paramontroseite vanadium dioxide, Ru-for-vanadium substitution, doped with 12.5% ruthenium; MS-B86bl (remark: doubtful); density of states within about 0.4 eV of the Fermi level 0.356 states/eV per atom; spin polarisation near the Fermi level 89.38 %; net spin moment of the cell 5.002 μB; largest spin moment on one atom 1.179 μB
ScNi2Cu4 [I4/mmm], Lu substituting for Sc, 1 in 4; r2SCAN; density of states within about 0.4 eV of the Fermi level 0.626 states/eV per atom
N2 Si1 Ti3 [P6$_{3}$/mmc, no. 194], neutral O interstitial, 48-atom supercell; r2SCAN; density of states within about 0.4 eV of the Fermi level 0.372 states/eV per atom
Sn1 Te2 Y3 [C2/c, no. 15], P-for-Te substitution (site 2 of 2), 1-in-12 replacement; optB88-vdW; density of states within about 0.4 eV of the Fermi level 0.310 states/eV per atom
BaTiBi3 [P63/mmc], Sr substituting for Ba, 1 in 6; BEEF-vdW; density of states within about 0.4 eV of the Fermi level 0.658 states/eV per atom
Al1 C1 Ti3 [C2/m, no. 12], Sb-for-Ti substitution, 1-in-21 replacement; r²SCAN+D3(BJ)+SOC; density of states within about 0.4 eV of the Fermi level 0.659 states/eV per atom
B2 cobalt aluminide [Pm$\bar{3}$m, no. 221], Cd-for-Co substitution, 1-in-16 replacement; r2SCAN; density of states within about 0.4 eV of the Fermi level 0.396 states/eV per atom; spin polarisation near the Fermi level 37.28 %; net spin moment of the cell 6.21 μB; largest spin moment on one atom 0.654 μB
Al3 Ga3 N4 P2 [P3m1, no. 156], As-for-N substitution (site 3 of 4), 1-in-12 replacement; PBEsol; density of states within about 0.4 eV of the Fermi level 0.050 states/eV per atom
Pt1 Ta1 Te5 [P2$_{1}$/m, no. 11], neutral Te vacancy defect (2-fold site), 28-atom supercell; BEEF-vdW; density of states within about 0.4 eV of the Fermi level 0.361 states/eV per atom
Ta2NbSi3C6 [P3m1], Ge substituting for C (site 6 of 6), 1 in 24; HSE06; density of states within about 0.4 eV of the Fermi level 0.154 states/eV per atom
Hf2Si [I4/mcm]; LAK; density of states within about 0.4 eV of the Fermi level 0.358 states/eV per atom
Al2 Cr1 Cu1 Ir2 Zr2 [P$\bar{4}$m2, no. 115], Mn-for-Ir substitution (site 2 of 2), 1-in-8 replacement; r²SCAN+rVV10 (remark: doubtful: the run may have ended in a false, metastable or unconverged electronic or spin state); density of states within about 0.4 eV of the Fermi level 0.406 states/eV per atom; spin polarisation near the Fermi level 15.88 %; net spin moment of the cell 11.85 μB; largest spin moment on one atom 3.205 μB